Computed values

Task: estimate the r2SCAN meta-GGA result for Mg3FePd12 (P4/mmm).
Answer: J_s 0.24 T and spin polarization at the Fermi level -28 %

Task: estimate the r²SCAN+rVV10 result for Ba8IrCu2 (C2/m).
Answer: average Bader volume of Ba 51.8 Å3, average Bader volume of Ir 43.2 Å3 and average Bader volume of Cu 38.2 Å3

Task: estimate the r2SCAN meta-GGA result for Hf2NiPt (Amm2).
Answer: reflectance at 450 nm 51 %, reflectance at 550 nm 50 %, reflectance at 633 nm 55 % and reflectance at 650 nm 56 %

Task: estimate the r2SCAN meta-GGA result for BaNiPuS3 (Cmcm).
Answer: 5d-projected local density of states at the Fermi level per eV per barium atom 0.054, 3d-projected local density of states at the Fermi level per eV per nickel atom 0.67, 6d-projected local density of states at the Fermi level per eV per plutonium atom 0.066, 5f-projected local density of states at the Fermi level per eV per plutonium atom 1.65 and 3p-projected local density of states at the Fermi level per eV per sulfur atom 0.065

Task: estimate the r2SCAN meta-GGA result for Sr3MgPt8 (R3m).
Answer: mean atoms-in-molecules (AIM) charge on Sr 1.38 e, mean atoms-in-molecules (AIM) charge on Mg 1.58 e and mean atoms-in-molecules (AIM) charge on Pt -0.71 e

Task: estimate the r2SCAN meta-GGA result for YSn2Ge (P4/mmm).
Answer: computed electronic band gap E_g with SOC included 0.00 eV

Q: What does r2SCAN meta-GGA give for Y3RuO6 (R-3)?
A: The mean atoms-in-molecules (AIM) charge on Y is 2.20 e, the mean atoms-in-molecules (AIM) charge on Ru is 1.42 e and the mean atoms-in-molecules (AIM) charge on O is -1.34 e.

Task: estimate the r2SCAN meta-GGA result for Mg3PdPt2Ga3 (P-62m).
Answer: ε″ (interband, 3 eV) 4.7 and ε″ (interband, 5 eV) 6.4

Q: What does r2SCAN meta-GGA give for Ti2Pd6Cu (Fmmm)?
A: The ε″ (interband, 0.5 eV) is 57, the ε″ (interband, 0.75 eV) is 46, the ε″ (interband, 1 eV) is 41, the ε″ (interband, 1.25 eV) is 39, the ε″ (interband, 1.5 eV) is 33 and the ε″ (interband, 2 eV) is 26.

Q: What does r²SCAN+U shifted to the HSE06 gap give for CsCrUO6 (P2_1/c)?
A: The energy at which direct absorption first reaches 1 per micrometre is 3.50 eV, the computed energy difference ΔE (absorption onset minus band gap) is 0.00 eV, the energy at which direct absorption first reaches 10 per micrometre is 4.49 eV, the direct-transition absorption coefficient α(589 nm) is 0.00 per μm and the η_max of an ideal 0.5 μm thick solar cell (direct transitions only) is 1.2 %.

Task: estimate the r2SCAN meta-GGA result for Ca4AuGa (C2/c).
Answer: Fermi-level density of states g(E_F) in the presence of SOC 0.68 per eV per atom

Task: estimate the r2SCAN meta-GGA result for FeRh2Cu2 (R-3m).
Answer: density of states at the Fermi level 0.59 per eV per atom

Task: estimate the r2SCAN meta-GGA result for Sc4Ag3In (R-3m).
Answer: 3d-projected local density of states at the Fermi level per eV per scandium atom 1.04, 4d-projected local density of states at the Fermi level per eV per silver atom 0.080, 5s-projected local density of states at the Fermi level per eV per indium atom 0.017 and 5p-projected local density of states at the Fermi level per eV per indium atom 0.38

Q: What does r²SCAN with spin–orbit coupling give for InO2H (Pnnm)?
A: The valence-band spin-splitting energy is 0.00 meV, the valence-band linear Rashba/Dresselhaus spin-splitting coefficient is 0.00 eV Å, the conduction-band spin splitting is 0.00 meV and the conduction-band spin-splitting constant α is 0.00 eV Å.

Task: estimate the r2SCAN meta-GGA result for LiGd4CuO8 (Cmmm).
Answer: nearest-neighbour bond length d(Cu–O) 1.85 Å, nearest-neighbour bond length d(Li–O) 2.03 Å and nearest-neighbour bond length d(Gd–O) 2.27 Å

Q: What does r²SCAN+rVV10 give for C2H3MnN9O (P21/c)?
A: The mean local plus induced spin moment per Mn atom is 5 μ_B.

Q: What does r2SCAN meta-GGA give for CaPdAg4 (F-43m)?
A: The real part ε_1 of the complex permittivity for 633 nm light is -9.1 and the imaginary part of the dielectric function at 633 nm is 9.6.

Task: estimate the r²SCAN+rVV10 result for BaAg2GeTeSe3 (P1).
Answer: electron DOS effective mass 0.50 m0, electron effective density of states (Nc) at 300 K 8.7e+18 cm⁻³, energy difference between the first and second conduction bands 1.89 eV, hole mass 0.40 m0, hole DOS mass m_dh 0.44 m0 and hole effective density of states (Nv) at 300 K 7.3e+18 cm⁻³

Q: What does r2SCAN meta-GGA give for Sr4Pd3Cu (Pmm2)?
A: The stiffness coefficient c44 is 25.2 GPa, the stiffness coefficient c55 is 21.3 GPa and the stiffness coefficient c66 is 23.9 GPa.

Task: estimate the r²SCAN shifted to the HSE06 gap result for AlSiAs3 (Pnma).
Answer: RI at 589 nm (along a) 4.34, refractive index for 589 nm light polarised parallel to the b-axis 4.40 and refractive index at 589 nm for light polarized along c 4.42

Task: estimate the r2SCAN meta-GGA result for Sc2Ni3Al (P6_3/mmc).
Answer: Ni quadrupolar coupling magnitude 7.23 MHz, maximum nickel nuclear quadrupole resonance (NQR) frequency 3.61 MHz, V_zz(Al) -1.02 ×10²¹ V/m², η_Q(Al) 0.00, Al quadrupolar coupling magnitude 3.61 MHz and maximum aluminum nuclear quadrupole resonance (NQR) frequency 1.08 MHz

Q: What does r²SCAN+rVV10 give for LiPuSbS4 (Imma)?
A: The magnetic moment per atom is 0.00 Bohr magnetons per atom.

Q: What does r2SCAN meta-GGA give for Hf3ZrSi2 (Fmm2)?
A: The formation enthalpy is -0.80 eV atom⁻¹.

Task: estimate the r2SCAN meta-GGA result for Pr3TaO7 (Cmcm).
Answer: energy separation ΔE to the next valence band 0.03 eV